Simulation summary

Crystal & Space group & Functional & Result \\
\hline
neodymium gadolinium sulfide (NdGdS3) & Cmcm & r²SCAN & μ_Gd (excl. Nd 4f moments) 6.95 μB \\
CeNdO2Cl2 & P4mm & r²SCAN+U & μ_Ce (excl. Nd 4f moments) 0.94 μB \\